Computed values

We ran PBEsol on rescaled r²SCAN cells on am-Ru37Ta37N26 (spin polarization not included) (remark: not checked against measurements; a learned potential made the glass) and found that its density is 13.43 g/cm³.

When the etch step (*O)3HfF + HCl(g) → (*O)2HfClF···*OH (HCl adding across the Hf-O back bond; Hf in place of the reacting Si atom) on hydroxylated α-cristobalite SiO2(101) (4.9 OH/nm², single silanols) (1.63 nm² surface cell) is calculated with r²SCAN+rVV10, the change in the cell's outward dipole (with the products adsorbed, from the surface before the step) is -0.29 e Å.

When tetragonal Mg2Ga5 [I4/mmm] (DFT-r2SCAN optimised crystal structure) is calculated with HSE06, the product ρλ of resistivity and mean free path (constant mean free path, along a) is 16.9 ×10⁻¹⁶ Ω m², the product ρλ of resistivity and mean free path (constant mean free path, along c) is 30.0 ×10⁻¹⁶ Ω m² and the product ρλ of resistivity and mean free path (constant mean free path, from the conductivity's mean over directions) is 19.7 ×10⁻¹⁶ Ω m².

We ran r²SCAN+rVV10 on AlN with dual cation substitution by Zn (8.33%) and Si (8.33%) in the layered-hexagonal (h-BN-type) phase, layers held planar (epitaxially strained to the (0001) plane of the wurtzite phase at +1% biaxial strain, single Al40Zn4Si4N48 SQS) (remark: not checked against measurements) and found that its lattice constant a is 3.132 Å and its lattice constant c is 4.404 Å.

When wurtzite AlN with Mg on 4.17% of the cation sites and Ti on 4.17% of the cation sites (stress-free, one quasi-random Al44Mg2Ti2N48 cell, lowest unconstrained path found for polarization reversal in 48 formula units) is calculated with r²SCAN+rVV10, the volume per cation site (at the transition state) is 21.45 Å³, the c/a ratio (at the transition state) is 1.608 and the theoretical band gap (at the transition state) is 3.0 eV.

We ran r²SCAN+rVV10 on tricarbonyl(trimethylenemethane)ruthenium adsorbed on a full inhibitor layer of butanal (bound by butanal + H* → C4H9O*; 3.0 per nm²) on hydroxylated monoclinic ZrO2(-111), with 4.5 bridging OH per nm² (1.33 nm² cell) and found that its shortest distance from the molecule's O to an inhibitor's H is 2.44 Å, its height of the precursor's Ru above the undisturbed layer's top heavy atom is 0.9 Å and its net Bader charge of the adsorbed molecule is -0.02 e.

We ran PBEsol ΔSCF on r²SCAN+rVV10 geometries on a surface Ta atom (bonded to 4 N, and to N of the adsorbate; 0.6 Å below the adsorbate-free surface's top heavy atom) beside reacted trisilylamine (split into SiH2 (on N and Ta), 3 × H (on Ta) and H4NSi2 (on N and Ta)) on clean (100) facet of the cubic polymorph of TaN (distorted structure) (at a coverage of 0.65/nm²) (remark: its lab check passed, but had no case like this; the thin slab distorts; the surface is metastable, as it has a lower form; the slab is probably too thin, so it may be 0.4 eV off; other products may be lower) and found that its core-level Ta 4f7/2 binding-energy shift (relative to the substrate's own line) is -0.45 eV.

When the surface reaction Ta(CH3CH(CH2)CH3)I4(ads) → Ta(CH3C(CH2)CH3)I4(ads) + H(ads) on Al-terminated Al3Ta(110) is calculated with optB88-vdW//rev-vdW-DF2 (remark: this method puts whole depositions too far uphill), the reaction energy (each species adsorbed separately) is 0.70 eV.

We ran optB88-vdW//rev-vdW-DF2 on chain-C6 adsorbed on Al-terminated Al3Ti(110) (chain-C6: a chain of bare carbon atoms) (remark: the same calculation in rev-vdW-DF2 missed its lab check) and found that its formation energy (against CH4(g) and H2(g)) is 9.92 eV.

We ran r²SCAN on an O atom (bonded to 4 Zn; 3.98 Å from the defect) at interstitial H (charge -1; as a hydroxyl; nearest metals Ga at 2.4 Å, Zn at 2.5 Å, Zn at 2.6 Å, Zn at 2.7 Å and Ga at 2.9 Å) in In-Ga-Zn oxide (amorphous, 1:3:6 metal atomic ratio) (remark: such values missed their lab check; a learned potential made the glass; metals trap two of the electrons, and in HSE06 such forms are almost never as stable as charge +1; includes a lasting rearrangement of the glass; the sign means little, as η is near 1) and found that its quadrupole coupling C_Q of ¹⁷O is 1.57 MHz and its field-gradient asymmetry η is 0.99.

When a recoiling O atom in MgO [Fm-3m] (bonded to 6 Mg, 184-atom cell at 0 K, kicked about 3° off [111], 53° from pointing at a bonded neighbour, on a line that passes 0.2 Å from the Mg atom 3.6 Å ahead) is calculated with r²SCAN molecular dynamics (remark: not checked against measurements), the energy stored in the relaxed damage (after a recoil of 67.5 eV) is 10.05 eV and the energy stored in the relaxed damage (after a recoil of 74 eV) is 19.75 eV.

We ran r²SCAN+rVV10 on a rearranged form of amorphous Si3N4 with F and NH, after replacing 2.6 N per nm² by 3 F each (1.16 nm² cell) (remark: a rebuilt layer, which a real surface needn't reach; from a provisional projection; one patch of a glass that a learned potential made) and found that its mean ICOHP of the intact back bonds to N before the modification (surface Si bonded to 1 F of the added atoms) is -7.90 eV and its mean ICOHP of the intact back bonds to N after the modification (surface Si bonded to 1 F of the added atoms) is -8.41 eV.